Calculated properties

Experiment gives the (111) surface of Fe (Im-3m) a work function of 4.81 eV (bcc, single crystal, (111) face, photoemission). We ran PBEsol on a (111)-oriented surface of bcc Fe (5.6 Å film) and found that its work function is 4.1 eV.

We ran PBEsol on a (010)-oriented surface of NbHfN<sub>2</sub> (C2/m) (7.7 Å film) and found that its work function is 4.0 eV.

When a (001) film of SnSb (about 9 Å thick) is calculated with PBE, the work function is 4.1 eV.

We ran WC on a slab cut parallel to the (100) plane of BiIn (about 12 Å thick, with Sb for the outermost Bi) and found that its work function is 4.1 eV.

We ran PBEsol on a (010)-oriented surface of NbTaHfC<sub>3</sub> (Imm2) (9.0 Å film) and found that its work function is 3.5 eV.

When a slab cut parallel to the (11-20) plane of AlGaSr (about 11 Å thick, with In for the outermost Al) is calculated with AM05, the work function is 3.4 eV.

We ran PBE+U on a (100)-oriented surface of Zn<sub>2</sub>Mg<sub>3</sub>O<sub>5</sub> (C2/m) (8.6 Å film) and found that its work function is 5.0 eV.

We ran PBEsol on a sheet of HfSTe (remark: doubtful) and found that its work function is 4.7 eV.

We ran revPBE on a (0001)-oriented surface of Ga<sub>2</sub>Li<sub>3</sub> (R-3m) (4.6 Å film) and found that its work function is 2.1 eV.

When a (100)-oriented surface of NbW (Cmmm) (6.4 Å film) is calculated with LDA, the work function is 4.2 eV.

When the (100) surface of TiNbO4 (I-4m2) (7.9 Å film) is calculated with PBE, the work function is 3.8 eV.

When a (100)-oriented surface of In<sub>2</sub>Hg (I4/mmm) (8.6 Å film) is calculated with PBEsol, the work function is 4.1 eV.

We ran r2SCAN+rVV10 on a (010)-oriented surface of SnPbTe<sub>2</sub> (C2/m) (6.9 Å film) and found that its work function is 4.5 eV.

We ran PBE on the (11-20) surface of Nb2WCN2 (P3m1) (4.4 Å film) and found that its work function is 4.0 eV.

We ran rev-vdW-DF2 on a (100)-oriented surface of Cu<sub>3</sub>Pt (P2/m) (12.6 Å film) and found that its work function is 5.2 eV.

We ran PBEsol on a (111)-oriented surface of L12 MnNi<sub>3</sub> (4.0 Å film) and found that its work function is 4.8 eV.